DFT results

According to r²SCAN+U, NiMnO2F2 [P2/c, no. 13] (for T = 600 K) has a κ_lat (a axis) of 6.1 W/(m·K), a κL,b of 6.4 W/(m·K) and a lattice thermal conductivity κl in the c direction of 9.0 W/(m·K).
According to r²SCAN, Ag2ZrF6 [P42/mnm] has a vibrational frequency with the highest IR intensity of 457 cm⁻¹, a maximum IR mode intensity of 1460 km/mol, a total integrated IR intensity of 2705 km/mol and an ωLO,max of 563 cm⁻¹.
At the HSE06 level, Na3GaS3 [P21/c, no. 14] shows an electronic contribution to the dielectric constant of 3.59, a refractive index n of 1.90, a birefringence δ of 0.029, a reflectance in the transparent region below the gap of 0.096 and a high-frequency polarizability α∞ of 17.3 Å³ per formula unit.
At the r²SCAN level, ScRu6P4 [P-6m2, no. 187] shows a mean Sc on-site force constant of 79 N/m, a mean Ru on-site force constant of 252 N/m and a mean P on-site force constant of 210 N/m.